First-principles data

Within r2SCAN+rVV10, a gain peak (mostly the scissor of CH2 bonded to C and two Ru) in the infrared difference spectrum (after less before, reacting groups only, field normal to the surface, 20 cm-1 line width) of the step Et* → CH2=CH2* + H* (earlier: Et is adsorbed alone) on bare Ru(0001) (1.0 nm² cell) (remark: such values missed their lab check in r2SCAN+rVV10; the product may have lower forms) is found to have a vibrational frequency in the harmonic approximation of 1433 cm^-1.
A vacancy–H defect pair (v_O–H_i) in rutile GeO2 (charge +1, C2v symmetry, local vibrational mode: the 3rd highest of 3) was studied in RPBE at r2SCAN's lattice (remark: the H fills the vacancy), where its vibrational frequency in the harmonic approximation equals 908 cm^-1.
The band of the antisymmetric C-H stretch of CH3 bonded to Si (4 modes per cell) at the reacting site after the step O-H* + SiMe3(OEt) → O-SiMe2(OEt)* + CH4 on OH-terminated α-cristobalite SiO2(101) with 4.9 single Si-OH groups per nm² (simulation cell of 1.6 nm²) was studied in r2SCAN+rVV10 (remark: such values missed their lab check in r2SCAN+rVV10; the product may have lower forms), where its intensity-weighted centroid of the harmonic frequencies equals 3101 cm^-1, its anharmonicity-corrected wavenumber (Morse model) equals 2975 cm^-1 and its ν̃_harm with H replaced by ²H equals 2294 cm^-1.
Within rev-vdW-DF2, the band of the bend of OH bonded to two Hf (the highest in wavenumber of 3 such; one mode per cell) at the reacting site after the step O-H* + Si2Cl6 → O-Si(SiCl3)Cl2* + HCl (SiCl3 = trichlorosilyl) on hydroxylated monoclinic HfO2(-111), with 2.3 terminal OH and 2.3 bridging OH per nm² (1.3 nm² cell) (remark: such values missed their lab check in r2SCAN+rVV10; the product may have lower forms) is found to have a vibrational frequency in the harmonic approximation of 1033 cm^-1.
Within rev-vdW-DF2, the band of the Ge-B stretch of BH2 bonded to two Ge (the lower in wavenumber of 2 such; one mode per cell) at the reacting site after the step BH3(g) → BH2* + H* (at the two atoms of one dimer (bare Ge and bare Ge)) on bare Si(001) slab with the (2×1) reconstruction (simulation cell of 2.4 nm²) (remark: the product may have lower forms) is found to have a vibrational frequency in the harmonic approximation of 327 cm^-1.
Within rev-vdW-DF2, the band of the Si-O stretch of OH bonded to Hf and Si (2 modes per cell) at the reacting site after the step O-H* + HfCl4 → O-HfCl3* + HCl on 4H-SiC(0001), with one OH on each top Si atom (1.0 nm² cell) (remark: an idealized termination; the product may have lower forms) is found to have an intensity-weighted centroid of the harmonic frequencies of 743 cm^-1.
Within PBEsol at r2SCAN's lattice, Al on La's site next to Hf on La's site in hexagonal La2O3 [P-3m1] (charge +1, C1 but nearly Cs symmetry, local vibrational mode: the 3rd highest of 5) (remark: its lab check passed, but had no case like this) is found to have a vibrational frequency in the harmonic approximation of 608 cm^-1.
A vacancy–H defect pair (v_P–H_i) in GaP (charge +2, C3v symmetry, local vibrational mode: the 2nd highest of 2, a bend or wag of H across its bond to Ga, 2-fold degenerate) was studied in PBEsol at r2SCAN's lattice, where its ω_harm (64-site cell, 1 k-point) equals 479 cm^-1.